Computed values

| Formula | System | Theory | Remark | Result |
|---|---|---|---|---|
| N_O with an additional H near the a-SiO2/a-InGaZnO4 interface, model 2 | a-SiO2 side of interface 1, d = 1.8 Å | DFT (r2SCAN) | one site in one model; not checked against measurements | binding energy Eb referenced to an isolated H atom, positive for a bound state, with the defect charge unchanged at 0 4.99 eV; energy required to remove the H atom to a free atom, with the Fermi level at the VBM of amorphous InGaZnO4 4.40 eV; Eb(H) at EF = midgap of a-InGaZnO4 (vs. free H atom, Eb > 0 means bound) 4.99 eV; Eb(H) at EF = EC of a-InGaZnO4 (vs. free H atom, Eb > 0 means bound) 4.99 eV |
| Cu_In-H complex near the amorphous Al2O3/bixbyite In2O3(001) interface | 3.7 Å past interface 1 into the bixbyite In2O3 | DFT (r2SCAN) | one site in one model; not checked against measurements | binding energy Eb referenced to an isolated H atom, positive for a bound state, with the defect charge unchanged at 0 4.01 eV; binding energy Eb referenced to an isolated H atom, positive for a bound state, with the defect charge unchanged at -1 2.73 eV; binding energy relative to an isolated H atom (positive when bound) with the Fermi level at the valence band maximum of bixbyite In2O3 4.80 eV; binding energy relative to an isolated H atom with the Fermi level at midgap of bixbyite In2O3 (positive = bound) 4.01 eV; binding energy with respect to free atomic hydrogen for a Fermi level at the conduction-band edge of bixbyite-type In2O3 (positive means favourable) 3.69 eV |
| nitrogen substituting for oxygen together with added hydrogen near the amorphous Al2O3/amorphous InGaZnO4 interface | a-InGaZnO4 side of interface 2, d = 2.7 Å | DFT (r2SCAN) | one site in one model; includes a wider rearrangement of the stack; an unsure charge correction; its depth differs with its charge; not checked against measurements | binding energy Eb referenced to an isolated H atom, positive for a bound state, with the defect charge unchanged at +3 4.21 eV; binding energy Eb referenced to an isolated H atom, positive for a bound state, with the defect charge unchanged at +2 3.65 eV; energy required to remove the H atom to a free atom, with the Fermi level at the VBM of amorphous InGaZnO4 4.27 eV; Eb(H) at EF = midgap of a-InGaZnO4 (vs. free H atom, Eb > 0 means bound) 4.17 eV |
| H-decorated O vacancy near the interface of amorphous HfO2 on amorphous InGaZn4O7 | a-InGaZn4O7 side of interface 1, d = 2.7 Å | HISS | one site in one model; includes a wider rearrangement of the stack; a lower structure may be missing; the passivant doesn't stay bonded at the defect; not checked against measurements | energy required to remove the H atom to a free atom, with the Fermi level at the VBM of amorphous InGaZn4O7 5.69 eV; Eb(H) at EF = midgap of a-InGaZn4O7 (vs. free H atom, Eb > 0 means bound) 4.00 eV |
| Si dangling bond (backed by three N) with added H near the interface of SiO2 on Si3N4 | a-Si3N4 side of interface 1, d = 2.0 Å | HISS | one site in one model; a lower structure may be missing; not checked against measurements | binding energy Eb referenced to an isolated H atom, positive for a bound state, with the defect charge unchanged at 0 4.18 eV; energy required to remove the H atom to a free atom, with the Fermi level at the VBM of amorphous Si3N4 2.66 eV; Eb(H) at EF = midgap of a-Si3N4 (vs. free H atom, Eb > 0 means bound) 4.18 eV; Eb(H) at EF = EC of a-Si3N4 (vs. free H atom, Eb > 0 means bound) 2.32 eV |
| O vacancy near the Si4O5N2-on-Si(001) interface after H addition to the defect | a-Si4O5N2 side of interface 1, d = 0.3 Å | DFT (r2SCAN) | one site in one model; not checked against measurements | binding energy Eb referenced to an isolated H atom, positive for a bound state, with the defect charge unchanged at 0 1.91 eV; energy gained on binding a free hydrogen atom when the Fermi level lies at the valence band maximum of silicon 2.41 eV; binding energy Eb with respect to a free H atom (EF at Si mid-gap, Eb > 0 if bound) 2.03 eV |
| a Si dangling bond (backed by three C) with added H near the interface of nitrided SiO2 on the polar faces of 4H-SiC | 0.7 Å into the 4H-SiC from interface 1, the Si face, (0001), of 4H-SiC against nitrided SiO2 | hybrid DFT (HSE06) | one site in one model; a lower structure may be missing; this method missed its lab check | binding energy Eb referenced to an isolated H atom, positive for a bound state, with the defect charge unchanged at 0 3.85 eV; binding energy relative to an isolated H atom (positive if bound) with the Fermi level at the 4H-SiC valence band maximum 2.32 eV; H removal energy referenced to the free atom at EF = (Ec + Ev)/2 of 4H-SiC (positive if bound) 3.85 eV; binding energy relative to an isolated H atom with the Fermi level at the conduction band minimum of 4H-SiC (positive = bound) 3.55 eV |
| H-decorated O vacancy near the interface of amorphous Al2O3 on amorphous InGaZn4O7 | a-Al2O3 side of interface 1, d = 1.9 Å | hybrid DFT (HSE06) | one site in one model; a lower structure may be missing; the passivant doesn't stay bonded at the defect; not checked against measurements | energy required to remove the H atom to a free atom, with the Fermi level at the VBM of amorphous InGaZn4O7 4.90 eV; Eb(H) at EF = midgap of a-InGaZn4O7 (vs. free H atom, Eb > 0 means bound) 3.67 eV; Eb(H) at EF = EC of a-InGaZn4O7 (vs. free H atom, Eb > 0 means bound) 2.43 eV |